First-principles data

Ta$_6$GaSi (Pm$\bar{3}$, No. 200) | DFT (r2SCAN) | E$_f$ -0.20 eV atom⁻¹
Cd$_3$Sb$_2$S$_4$Te$_2$ (R$\bar{3}$m, No. 166) | hybrid DFT (HSE06) (remark: doubtful: it includes the strain energy of another functional's geometry) | E$_f$ -0.41 eV atom⁻¹
NiSiS$_3$ (C2/m, No. 12) | DFT (LDA) (remark: doubtful: it includes the strain energy of another functional's geometry) | E$_f$ -0.61 eV atom⁻¹
La$_3$In$_2$Al (P$\bar{3}$m1, No. 164) | optB88-vdW (remark: doubtful: it includes the strain energy of another functional's geometry) | E$_f$ -0.48 eV atom⁻¹